First-principles data

Cu diffusion along the coincidence interface of Ru(0001) with Si-terminated 3C-SiC(111), near-coincidence 4:3 cell, rotated through 30°, SiC layer under 1.4% and 1.4% in-plane strain; r²SCAN (remark: this method missed its lab check; an idealized interface; metastable, as the host can rebuild around the defect); energy of the Cu interstitial or interstitialcy above the most stable state of Cu there: 2.91 eV